Relaxed structures from a DFT study of these cases:
- an O vacancy with added 2 F near the interface of SiO2 on the polar faces of 4H-SiC
- an O vacancy near the interface of SiO2 on the polar faces of 4H-SiC

They can include metastable forms and reference structures, such as a clean host or a free molecule. Learned potentials proposed many of the starting structures, and made any amorphous part.

A periodic cell (C91F2H8O62Si120), relaxed in r2SCAN:
283
Lattice="11.0972 0 0 -0.4268 11.089 0 -0.8096 0.6209 25.9901" pbc="T T T"
C 4.062 4.646 0.506
C 3.179 7.635 0.626
C 7.968 1.046 0.728
C 4.927 1.644 0.663
C 0.978 5.31 0.724
C 6.162 6.869 0.696
C 8.28 9.033 0.689
C 10.856 0.117 0.758
C 1.89 2.39 0.757
C 10.02 3.059 0.781
C 7.038 3.895 0.77
C 9.187 6.071 0.817
C 0.188 8.294 0.798
C 5.311 9.825 0.777
C 2.323 10.566 0.755
Si 3.627 2.908 1.239
Si 2.76 5.863 1.169
Si 6.6 2.18 1.341
Si 5.743 5.136 1.288
Si 7.858 7.327 1.346
Si 4.885 8.093 1.329
Si 1.901 8.825 1.339
Si 7.04 10.327 1.263
Si 1.465 0.667 1.374
Si 0.612 3.587 1.379
Si 8.742 4.322 1.387
Si -0.22 6.591 1.432
Si 9.988 9.504 1.369
Si 4.038 11.048 1.362
Si 9.639 1.371 1.489
C 2.757 5.849 3.123
C 6.603 2.155 3.229
C 3.625 2.905 3.164
C 5.736 5.116 3.19
C 7.883 7.324 3.229
C 4.886 8.077 3.213
C 1.912 8.81 3.227
C 7.042 10.316 3.185
C 4.042 11.039 3.239
C 1.476 0.673 3.255
C 9.61 1.393 3.324
C 0.626 3.615 3.258
C 8.742 4.359 3.259
C -0.213 6.576 3.285
C 10.007 9.525 3.252
Si 5.318 3.391 3.837
Si 2.348 4.132 3.819
Si 7.446 5.598 3.849
Si 4.457 6.346 3.819
Si 1.505 7.077 3.848
Si 6.6 8.575 3.832
Si 6.179 0.433 3.855
Si 3.192 1.183 3.853
Si 0.218 1.9 3.915
Si 8.306 2.636 3.885
Si 10.452 4.848 3.887
Si 9.589 7.808 3.882
Si 3.614 9.31 3.861
Si 0.626 10.03 3.874
Si 8.734 10.755 3.891
C 6.18 0.42 5.748
C 5.323 3.384 5.739
C 2.352 4.129 5.731
C 7.451 5.598 5.74
C 4.464 6.346 5.724
C 1.503 7.077 5.744
C 6.6 8.568 5.731
C 3.194 1.176 5.756
C 0.211 1.9 5.789
C 8.307 2.634 5.765
C 10.452 4.853 5.766
C 9.594 7.81 5.765
C 3.617 9.306 5.756
C 0.631 10.033 5.769
C 8.734 10.758 5.773
Si 1.492 0.671 6.399
Si 9.589 1.398 6.382
Si 6.596 2.141 6.373
Si 3.623 2.896 6.383
Si 0.649 3.632 6.378
Si 8.737 4.364 6.369
Si 5.74 5.114 6.357
Si 2.773 5.848 6.379
Si -0.207 6.581 6.368
Si 7.874 7.329 6.359
Si 4.895 8.069 6.367
Si 1.918 8.801 6.386
Si 10.021 9.535 6.394
Si 7.025 10.28 6.391
Si 4.047 11.029 6.386
C 8.742 4.361 8.246
C 5.738 5.115 8.242
C -0.201 6.585 8.245
C 7.874 7.334 8.235
C 1.491 0.673 8.289
C 9.589 1.395 8.254
C 6.593 2.131 8.257
C 3.625 2.889 8.283
C 0.655 3.632 8.256
C 2.771 5.846 8.278
C 4.899 8.067 8.263
C 1.919 8.801 8.277
C 10.024 9.538 8.277
C 7.026 10.282 8.283
C 4.046 11.024 8.283
Si 10.051 3.11 8.849
Si 7.004 3.862 8.837
Si 9.175 6.117 8.827
Si 7.886 0.921 8.911
Si 4.894 1.655 8.937
Si 1.921 2.405 8.922
Si 4.046 4.612 8.917
Si 1.065 5.35 8.909
Si 6.176 6.834 8.889
Si 3.201 7.57 8.916
Si 0.211 8.304 8.9
Si 8.311 9.047 8.898
Si 5.32 9.786 8.919
Si 2.344 10.526 8.915
Si -0.652 11.269 8.905
C 10.063 3.098 10.71
C 6.997 3.852 10.689
C 9.176 6.12 10.676
C 7.89 0.924 10.82
C 1.92 2.412 10.828
C 4.051 4.612 10.825
C 1.065 5.345 10.819
C 6.179 6.831 10.788
C 3.206 7.571 10.823
C 0.209 8.297 10.792
C 8.314 9.043 10.789
C 5.322 9.785 10.824
C 2.341 10.527 10.806
C -0.655 11.276 10.797
C 4.893 1.652 10.867
Si 8.745 4.357 11.107
Si 1.484 0.678 11.41
Si 9.599 1.427 11.45
Si 6.618 2.167 11.449
Si 5.784 5.094 11.397
Si -0.244 6.563 11.401
Si 7.896 7.3 11.391
Si 1.911 8.802 11.425
Si 10.029 9.543 11.397
Si 7.04 10.275 11.427
Si 3.613 2.904 11.499
Si 0.616 3.624 11.457
Si 2.777 5.846 11.457
Si 4.914 8.062 11.469
Si 4.036 11 11.483
C 8.752 4.34 12.832
C 1.488 0.679 13.266
C 5.828 5.079 13.281
C -0.271 6.534 13.304
C 7.916 7.269 13.29
C 1.894 8.8 13.302
C 10.034 9.557 13.267
C 7.047 10.268 13.303
C 9.596 1.453 13.426
C 6.632 2.177 13.383
C 0.577 3.628 13.41
C 2.796 5.861 13.362
C 4.933 8.054 13.415
C 4.04 10.984 13.415
C 3.594 2.923 13.459
Si 7.649 5.438 13.809
Si 6.21 0.415 13.938
Si 8.368 2.878 13.884
Si 10.209 4.793 13.858
Si 4.565 6.296 13.935
Si 1.435 7.074 13.903
Si 9.612 7.816 13.854
Si 0.632 10.049 13.894
Si 8.746 10.776 13.924
Si 3.173 1.152 13.963
Si 0.235 1.877 13.992
Si 5.356 3.409 13.971
Si 2.26 4.197 14.043
Si 6.679 8.526 13.964
Si 3.572 9.217 14.044
C 8.733 4.404 15.158
H 1.275 7.147 15.35
O 9.556 7.95 15.487
O 0.68 10.225 15.542
O 5.824 11.437 15.549
O 2.949 1.048 15.591
O 5.497 3.608 15.61
O 4.787 6.148 15.566
O 7.007 8.568 15.598
O 8.753 10.525 15.558
O 0.419 1.67 15.656
O 2.009 4.486 15.658
O 3.339 8.944 15.664
Si 8.505 9.017 16.132
Si 1.528 0.565 16.227
H 8.715 4.445 16.244
Si 5.174 4.897 16.54
Si 6.252 0.654 17.112
H 10.301 1.77 17.053
Si 2.396 5.134 17.101
O 2.428 6.755 17.116
Si 3.075 8.249 17.124
O 7.29 1.839 17.421
O 3.872 4.581 17.441
F 4.796 1.14 17.467
O 6.276 5.287 17.655
O 8.774 8.984 17.7
O 1.64 0.447 17.83
O 4.539 8.169 17.798
O 9.895 1.53 17.897
O 6.132 10.359 17.888
O 2.091 9.129 18.067
O 1.466 4.558 18.296
Si 8.529 2.191 18.407
O 8.697 3.808 18.542
Si 5.6 9.025 18.647
O 9.006 6.512 18.693
Si 8.424 8.009 18.936
Si 1.489 10.36 18.939
O 6.808 8.028 19.033
Si 5.892 5.125 19.258
O 2.984 2.673 19.456
O 5.504 3.568 19.469
Si 8.707 5.125 19.49
Si 1.815 3.765 19.674
H 4.835 6.027 19.706
O 0.083 10.065 19.676
O 8.151 1.497 19.814
O 5.078 1.084 19.994
O 4.887 9.505 20.006
Si 4.457 2.558 20.104
O 7.237 5.337 20.133
O 0.469 3.047 20.212
O 2.538 10.694 20.151
O 9.055 8.639 20.271
Si 4.104 10.775 20.592
O 9.778 4.923 20.674
O 2.35 4.783 20.843
Si 10.091 9.746 20.829
Si 8.663 1.218 21.309
Si -0.547 3.659 21.33
O 9.248 11.037 21.325
F 4.311 2.868 21.651
O 9.5 2.531 21.771
O 1.031 6.777 21.781
O -0.257 9.088 22.106
O 7.341 1.006 22.241
Si 1.623 5.323 22.189
O 4.504 10.816 22.16
O 0.394 4.28 22.517
Si 0.171 7.702 22.788
Si 5.618 11.565 23.082
O 9.951 6.841 23.221
O 2.537 5.545 23.506
O 5.242 1.55 23.947
O 8.849 4.47 24.095
O 1.127 7.964 24.075
O 6.154 10.606 24.25
O 9.798 2.046 24.321
O 4.104 3.712 24.254
O 5.082 5.995 24.31
O 3.943 8.19 24.265
O 6.696 8.228 24.281
O 2.415 10.137 24.336
O 8.708 10.392 24.326
O 0.007 11.228 24.334
O 2.613 1.602 24.372
Si 9.596 5.892 24.474
Si 3.676 5.191 24.61
Si 4.061 2.219 24.779
Si 5.327 7.516 24.819
Si 2.452 8.581 24.771
Si 7.322 9.666 24.822
Si 1.507 11.328 24.903
Si 9.642 11.633 24.886
Si 8.819 3.131 25.043
O 7.477 2.134 25.32
O -0.083 5.678 25.281
O 8.553 6.766 25.361
H 1.003 3.023 25.652
H 6.261 4.503 25.666
H -0.638 8.867 25.693
H 4.469 10.459 25.674

A periodic cell (C91F2H8O62Si120), relaxed in HSE06:
283
Lattice="11.0972 0 0 -0.4268 11.089 0 -0.8096 0.6209 25.9901" pbc="T T T"
C 4.049 4.64 0.521
C 3.164 7.63 0.645
C 7.96 1.048 0.743
C 4.92 1.638 0.68
C 0.964 5.304 0.737
C 6.147 6.864 0.716
C 8.265 9.032 0.708
C 10.845 0.114 0.783
C 1.88 2.384 0.779
C 10.01 3.055 0.808
C 7.026 3.891 0.79
C 9.176 6.068 0.827
C 0.176 8.29 0.82
C 5.301 9.821 0.794
C 2.312 10.562 0.778
Si 2.745 5.856 1.187
Si 3.619 2.902 1.255
Si 5.729 5.13 1.305
Si 4.872 8.089 1.345
Si 7.03 10.328 1.283
Si 1.454 0.663 1.397
Si 6.59 2.176 1.363
Si 0.602 3.582 1.401
Si 8.73 4.319 1.406
Si 7.846 7.323 1.36
Si 1.889 8.821 1.359
Si 9.974 9.5 1.388
Si 4.028 11.044 1.38
Si 9.628 1.367 1.512
Si -0.232 6.586 1.451
C 2.747 5.844 3.135
C 6.592 2.15 3.246
C 3.616 2.899 3.177
C 5.724 5.111 3.203
C 7.872 7.319 3.241
C 4.874 8.073 3.226
C 1.902 8.805 3.244
C 7.032 10.312 3.199
C 1.466 0.667 3.273
C 9.6 1.387 3.344
C 0.616 3.609 3.275
C 8.732 4.355 3.275
C -0.224 6.571 3.301
C 9.995 9.52 3.267
C 4.032 11.034 3.254
Si 5.307 3.386 3.85
Si 2.338 4.126 3.831
Si 4.445 6.34 3.829
Si 6.589 8.571 3.841
Si 6.169 0.427 3.868
Si 3.182 1.178 3.865
Si 0.209 1.895 3.929
Si 8.295 2.631 3.898
Si 10.442 4.843 3.9
Si 7.434 5.594 3.859
Si 1.494 7.071 3.859
Si 9.578 7.803 3.894
Si 3.604 9.306 3.874
Si 0.615 10.025 3.887
Si 8.723 10.749 3.905
C 5.312 3.378 5.747
C 2.343 4.123 5.738
C 7.441 5.593 5.747
C 4.453 6.34 5.73
C 6.589 8.563 5.737
C 6.17 0.413 5.757
C 3.184 1.17 5.764
C 0.201 1.894 5.799
C 8.296 2.628 5.775
C 10.442 4.846 5.774
C 1.494 7.071 5.751
C 9.584 7.804 5.773
C 3.607 9.301 5.764
C 0.621 10.026 5.777
C 8.723 10.751 5.782
Si 1.482 0.665 6.405
Si 9.579 1.391 6.386
Si 6.585 2.134 6.378
Si 3.613 2.89 6.388
Si 0.641 3.626 6.382
Si 8.727 4.358 6.373
Si 5.729 5.108 6.36
Si 2.763 5.841 6.384
Si -0.216 6.575 6.371
Si 7.864 7.324 6.361
Si 4.885 8.063 6.371
Si 1.908 8.795 6.391
Si 10.011 9.528 6.399
Si 7.015 10.274 6.396
Si 4.037 11.023 6.391
C 8.733 4.353 8.248
C 5.728 5.108 8.241
C -0.209 6.578 8.244
C 7.864 7.327 8.233
C 1.482 0.666 8.292
C 9.579 1.387 8.254
C 6.582 2.122 8.257
C 3.616 2.882 8.284
C 0.648 3.624 8.257
C 2.762 5.838 8.279
C 4.889 8.06 8.264
C 1.91 8.794 8.279
C 10.015 9.531 8.279
C 7.016 10.275 8.284
C 4.037 11.017 8.285
Si 10.043 3.101 8.845
Si 6.993 3.854 8.832
Si 9.166 6.111 8.82
Si 7.877 0.914 8.91
Si 4.885 1.647 8.937
Si 1.912 2.397 8.922
Si 4.037 4.604 8.915
Si 1.056 5.342 8.908
Si 6.167 6.827 8.886
Si 3.192 7.562 8.914
Si 0.202 8.296 8.898
Si 8.301 9.039 8.895
Si 5.31 9.779 8.918
Si 2.336 10.519 8.915
Si -0.661 11.262 8.904
C 10.057 3.087 10.702
C 6.987 3.843 10.679
C 9.168 6.114 10.666
C 7.882 0.917 10.815
C 1.911 2.404 10.824
C 4.043 4.603 10.818
C 1.057 5.336 10.813
C 6.17 6.824 10.781
C 3.198 7.562 10.817
C 0.201 8.288 10.785
C 8.305 9.034 10.782
C 5.313 9.777 10.819
C 2.333 10.519 10.802
C -0.664 11.268 10.791
C 4.883 1.644 10.863
Si 8.737 4.348 11.084
Si 1.475 0.669 11.401
Si 9.591 1.419 11.443
Si 6.61 2.159 11.44
Si 0.607 3.615 11.449
Si 5.776 5.086 11.385
Si 2.769 5.838 11.446
Si -0.252 6.554 11.39
Si 7.888 7.29 11.379
Si 1.903 8.793 11.415
Si 10.02 9.534 11.385
Si 7.031 10.267 11.416
Si 3.604 2.896 11.493
Si 4.906 8.053 11.46
Si 4.028 10.992 11.478
C 8.744 4.33 12.807
C 1.479 0.67 13.255
C 5.823 5.07 13.265
C 2.789 5.852 13.347
C -0.278 6.522 13.289
C 7.909 7.256 13.272
C 1.886 8.79 13.289
C 10.026 9.547 13.252
C 7.04 10.258 13.288
C 9.586 1.443 13.414
C 6.626 2.169 13.369
C 3.585 2.915 13.45
C 0.567 3.618 13.398
C 4.925 8.045 13.402
C 4.032 10.975 13.408
Si 10.199 4.782 13.835
Si 7.644 5.425 13.784
Si 9.604 7.804 13.834
Si 6.205 0.407 13.924
Si 8.361 2.871 13.86
Si 4.559 6.286 13.917
Si 1.428 7.063 13.885
Si 6.675 8.515 13.943
Si 0.624 10.04 13.877
Si 8.738 10.762 13.908
Si 3.163 1.143 13.952
Si 0.225 1.866 13.98
Si 5.35 3.403 13.954
Si 2.249 4.19 14.028
Si 3.563 9.206 14.032
C 8.725 4.394 15.123
H 1.268 7.135 15.332
O 4.78 6.137 15.544
O 9.55 7.933 15.464
O 0.67 10.214 15.521
O 8.747 10.502 15.538
O 5.837 11.437 15.533
O 2.935 1.036 15.576
O 0.409 1.654 15.641
O 5.492 3.604 15.589
O 1.993 4.486 15.641
O 7.005 8.551 15.573
O 3.329 8.933 15.65
Si 8.499 8.995 16.107
Si 1.516 0.55 16.208
H 8.709 4.436 16.208
Si 5.162 4.888 16.519
Si 6.264 0.647 17.095
H 10.305 1.776 17.054
Si 2.386 5.133 17.08
O 2.423 6.752 17.093
Si 3.062 8.246 17.111
F 4.815 1.145 17.448
O 7.311 1.816 17.415
O 3.858 4.574 17.413
O 6.255 5.276 17.64
O 8.761 8.953 17.675
O 4.52 8.182 17.798
O 1.202 11.51 17.811
O 9.909 1.552 17.904
O 6.125 10.351 17.87
O 2.068 9.111 18.053
O 1.462 4.572 18.285
Si 8.533 2.191 18.408
O 8.676 3.808 18.537
Si 5.591 9.028 18.64
O 8.989 6.502 18.704
Si 8.41 8.001 18.924
Si 1.478 10.343 18.927
O 6.795 8.03 19.023
Si 5.863 5.123 19.239
O 2.955 2.683 19.46
O 5.468 3.573 19.46
Si 8.677 5.116 19.494
Si 1.796 3.784 19.666
H 4.81 6.034 19.68
O 0.081 10.057 19.681
O 8.159 1.502 19.817
O 5.041 1.094 19.996
O 4.894 9.519 20
Si 4.427 2.567 20.104
O 7.203 5.33 20.12
O 2.533 10.672 20.133
O 0.447 3.073 20.195
O 9.044 8.641 20.248
Si 4.093 10.775 20.587
O 9.728 4.902 20.691
O 2.331 4.795 20.836
Si 10.082 9.733 20.823
Si 8.662 1.206 21.31
Si -0.562 3.654 21.329
O 9.234 11.019 21.32
F 4.29 2.887 21.646
O 9.514 2.504 21.78
O 1.021 6.77 21.802
O -0.282 9.064 22.102
O 7.334 0.999 22.235
Si 1.614 5.315 22.193
O 4.5 10.817 22.152
O 0.385 4.272 22.509
Si 0.158 7.692 22.803
Si 5.612 11.562 23.078
O 9.947 6.829 23.249
O 2.528 5.517 23.512
O 5.232 1.542 23.948
O 8.838 4.464 24.13
O 1.117 7.965 24.083
O 6.151 10.606 24.245
O 9.774 2.039 24.349
O 4.108 3.706 24.28
O 5.063 5.997 24.33
O 3.926 8.189 24.289
O 6.678 8.228 24.312
O 2.61 1.596 24.398
O 2.396 10.134 24.36
O 8.7 10.388 24.36
O -0.004 11.238 24.362
Si 9.585 5.885 24.502
Si 3.665 5.183 24.624
Si 4.061 2.211 24.794
Si 5.309 7.515 24.841
Si 2.436 8.58 24.791
Si 7.307 9.668 24.84
Si 1.495 11.328 24.928
Si 9.63 11.631 24.914
Si 8.805 3.124 25.074
O -0.1 5.676 25.314
O 7.464 2.134 25.358
O 8.544 6.758 25.388
H 0.993 3.013 25.675
H 6.248 4.499 25.687
H -0.649 8.865 25.716
H 4.462 10.456 25.691
